DFT results

| Compound | Space group | Case | Theory | Remark | net spin magnetic moment per cell [μB] | Largest local magnetic moment (spin contribution) [μB] |
|---|---|---|---|---|---|---|
| In2Ga2Se3Te | P3m1 | Hg substituting for In (site 1 of 2), 1 in 8 | PW91 | doubtful | 0.000 | 0.000 |
| rhombohedral HfZnSb2 | R3m | neutral Cu interstitial defect, supercell of 28 atoms | mBJ | doubtful | 0.000 | 0.001 |